Relaxed structures from a DFT study of the reaction HCOOH* → COOH* + H* on Ir(111) precovered with 3.1 acac per nm²

They can include metastable forms and reference structures, such as a clean host or a free molecule. Learned potentials proposed many of the starting structures, and made any amorphous part.

A slab (C25H35Ir150O10), relaxed in rev-vdW-DF2 with the first 100 atoms held:
220
Lattice="13.643 0 0 -6.8215 11.8152 0 0 0 30" pbc="T T F"
Ir 1.364 0.788 6
Ir 4.093 0.788 6
Ir 6.821 0.788 6
Ir 9.55 0.788 6
Ir 12.279 0.788 6
Ir 0 3.151 6
Ir 2.729 3.151 6
Ir 5.457 3.151 6
Ir 8.186 3.151 6
Ir 10.914 3.151 6
Ir -1.364 5.514 6
Ir 1.364 5.514 6
Ir 4.093 5.514 6
Ir 6.822 5.514 6
Ir 9.55 5.514 6
Ir -2.729 7.877 6
Ir 0 7.877 6
Ir 2.729 7.877 6
Ir 5.457 7.877 6
Ir 8.186 7.877 6
Ir -4.093 10.24 6
Ir -1.364 10.24 6
Ir 1.364 10.24 6
Ir 4.093 10.24 6
Ir 6.822 10.24 6
Ir 0 0 8.228
Ir 2.729 0 8.228
Ir 5.457 0 8.228
Ir 8.186 0 8.228
Ir 10.914 0 8.228
Ir -1.364 2.363 8.228
Ir 1.364 2.363 8.228
Ir 4.093 2.363 8.228
Ir 6.822 2.363 8.228
Ir 9.55 2.363 8.228
Ir -2.729 4.726 8.228
Ir 0 4.726 8.228
Ir 2.729 4.726 8.228
Ir 5.457 4.726 8.228
Ir 8.186 4.726 8.228
Ir -4.093 7.089 8.228
Ir -1.364 7.089 8.228
Ir 1.364 7.089 8.228
Ir 4.093 7.089 8.228
Ir 6.821 7.089 8.228
Ir -5.457 9.452 8.228
Ir -2.729 9.452 8.228
Ir 0 9.452 8.228
Ir 2.729 9.452 8.228
Ir 5.457 9.452 8.228
Ir 0 1.575 10.456
Ir 2.729 1.575 10.456
Ir 5.457 1.575 10.456
Ir 8.186 1.575 10.456
Ir 10.914 1.575 10.456
Ir -1.364 3.938 10.456
Ir 1.364 3.938 10.456
Ir 4.093 3.938 10.456
Ir 6.822 3.938 10.456
Ir 9.55 3.938 10.456
Ir -2.729 6.301 10.456
Ir 0 6.301 10.456
Ir 2.729 6.301 10.456
Ir 5.457 6.301 10.456
Ir 8.186 6.301 10.456
Ir -4.093 8.665 10.456
Ir -1.364 8.665 10.456
Ir 1.364 8.665 10.456
Ir 4.093 8.665 10.456
Ir 6.821 8.665 10.456
Ir -5.457 11.027 10.456
Ir -2.729 11.027 10.456
Ir 0 11.027 10.456
Ir 2.729 11.027 10.456
Ir 5.457 11.027 10.456
Ir 1.364 0.788 12.684
Ir 4.093 0.788 12.684
Ir 6.821 0.788 12.684
Ir 9.55 0.788 12.684
Ir 12.279 0.788 12.684
Ir 0 3.151 12.684
Ir 2.729 3.151 12.684
Ir 5.457 3.151 12.684
Ir 8.186 3.151 12.684
Ir 10.914 3.151 12.684
Ir -1.364 5.514 12.684
Ir 1.364 5.514 12.684
Ir 4.093 5.514 12.684
Ir 6.822 5.514 12.684
Ir 9.55 5.514 12.684
Ir -2.729 7.877 12.684
Ir 0 7.877 12.684
Ir 2.729 7.877 12.684
Ir 5.457 7.877 12.684
Ir 8.186 7.877 12.684
Ir -4.093 10.24 12.684
Ir -1.364 10.24 12.684
Ir 1.364 10.24 12.684
Ir 4.093 10.24 12.684
Ir 6.822 10.24 12.684
Ir 2.709 0.006 14.911
Ir 13.638 0.006 14.896
Ir -1.355 2.37 14.945
Ir 1.369 2.365 14.931
Ir 4.092 2.373 14.914
Ir 6.827 2.365 14.874
Ir 9.575 2.372 14.942
Ir -2.724 4.733 14.899
Ir 0 4.737 14.936
Ir 2.737 4.725 14.916
Ir 5.459 4.73 14.905
Ir 8.202 4.712 14.926
Ir -4.09 7.082 14.931
Ir -1.36 7.102 14.93
Ir 1.36 7.088 14.935
Ir 4.114 7.072 14.881
Ir 6.829 7.077 14.904
Ir -2.753 9.434 14.925
Ir 5.472 9.438 14.892
Ir -0.002 9.451 14.9
Ir 2.722 9.451 14.889
Ir 8.175 9.451 14.941
Ir -1.366 11.81 14.883
Ir 1.371 11.802 14.9
Ir 4.079 11.809 14.918
Ir 5.502 1.56 17.047
Ir 4.079 8.642 17.026
Ir -2.758 11.048 17.042
Ir 10.914 1.546 17.11
Ir 0.034 1.621 17.1
Ir 2.756 1.573 17.114
Ir 8.144 1.566 17.067
Ir 6.802 3.91 17.059
Ir 9.523 3.897 17.147
Ir 1.36 3.953 17.102
Ir -2.712 6.319 17.121
Ir 0.034 6.306 17.119
Ir 2.784 6.328 17.062
Ir 8.19 6.279 17.095
Ir -4.127 8.681 17.134
Ir -1.409 8.704 17.09
Ir 1.392 8.665 17.138
Ir 6.77 8.694 17.081
Ir 2.695 11.035 17.101
Ir 5.434 11.006 17.064
Ir -1.419 3.955 17.176
Ir 4.108 3.956 17.198
Ir -0.04 11.029 17.17
Ir -5.511 11.073 17.224
Ir 5.495 6.309 17.265
O -1.29 9.271 19.041
O 0.348 1.277 19.075
O 10.064 3.858 19.094
C -2.281 4.331 19.138
C 7.845 6.491 19.145
O 6.394 8.364 19.056
C -0.175 10.101 19.101
C 5.752 11.192 19.11
O 11.035 1.255 19.193
O 3.162 1.506 19.221
O 1.447 4.11 19.187
C -2.398 5.895 19.162
O -0.088 6.447 19.222
C 6.369 6.975 19.164
O -4.305 8.427 19.242
C 1.054 9.172 19.192
O 2.814 10.778 19.221
C -6.434 11.712 19.158
C 3.841 3.825 19.311
H 5.687 10.209 19.596
H 7.952 5.521 19.66
H 0.786 8.255 19.724
C 2.283 9.726 19.695
C 11.663 0.345 19.776
C 3.808 2.412 19.794
C 2.523 4.333 19.795
H 4.642 4.341 19.844
H -3.294 6.122 19.757
C -1.221 6.479 19.779
C 8.688 7.527 19.822
H -1.169 2.722 20.096
H -1.265 11.657 20.076
H 7.33 0.004 20.248
H 4.484 6.682 20.18
C -0.329 11.106 20.228
H -4.54 11.41 20.183
C -1.498 3.741 20.304
C -5.607 11.203 20.326
C 5.557 6.576 20.385
H -5.756 10.124 20.436
H -0.593 4.325 20.505
H 5.781 5.544 20.688
H 4.052 9.15 20.78
H 5.592 2.178 20.927
C 2.96 9.101 20.883
H 1.792 5.905 21.032
H 2.644 8.058 21.007
C 4.503 2.098 21.087
C 2.383 4.984 21.145
H -1.818 8.008 21.096
H -2.147 3.741 21.202
C -1.301 7.036 21.168
H 5.81 7.24 21.233
H -0.384 10.575 21.2
C 11.572 0.348 21.276
C 8.707 7.562 21.328
H -5.94 11.71 21.253
H 4.261 1.085 21.428
H 10.615 0.779 21.599
H 3.348 5.21 21.612
H -0.301 7.201 21.59
H 12.386 0.989 21.658
H 8.791 6.548 21.745
H 7.749 7.983 21.677
H -4.124 8.203 21.691
H 4.891 11.159 21.693
H 1.808 4.312 21.806
H -1.888 6.374 21.822
H 2.666 9.657 21.791
H 4.234 2.832 21.862
